Task: estimate the rSCAN result for HgPb₄Pd (I422, #97) (uniaxially strained by -2% along [001]).
Answer: density of states within about 0.2 eV of the Fermi level 0.393 states/eV per atom

Q: What does SevenNet-l3i5 (machine-learned potential) give for NbO₄Zr (Pmn2₁, #31)?
A: The shear modulus (Hill average) is 64.05 GPa, the Young's modulus (Hill average) is 173.5 GPa, the Poisson's ratio (Hill average) is 0.355, the longitudinal speed of sound in a polycrystal is 7.290 km/s, the transverse speed of sound in a polycrystal is 3.459 km/s and the elastic Debye temperature is 494.9 K.

Task: estimate the DFT (PBEsol) result for AsMg₂PSr (P4mm, #99).
Answer: mean electron mass 0.35 electron masses

Task: estimate the HSE06@PBE result for GeN₄SiZn₂ (P2₁, #4) ([100] axis strained by -3%, remaining dimensions unchanged).
Answer: calculated smallest direct gap 4.053 eV

Task: estimate the MACE-MPA-0 (machine-learned potential) result for MgO₆Si₂Zn (R3, #146) (remark: without LO-TO splitting).
Answer: top optical phonon 750 cm⁻¹

Task: estimate the DFT (PBEsol) result for AsNb₂O₁₀Ta (Pm, #6) (uniaxially strained by -1% along [010]).
Answer: energy relative to the unstrained cell 0.974 meV/atom and uniaxial stress, positive in tension -2.155 GPa

Task: estimate the DFT (PBE) result for cubic perovskite CaCsF₃.
Answer: mean electron mass 0.46 electron masses

Q: What does DFT (PBEsol) give for In2Ga3P5 (R3m) (-2.25% biaxial strain in the (0001) plane)?
A: The strain normal to the (0001) plane is 1.209 %.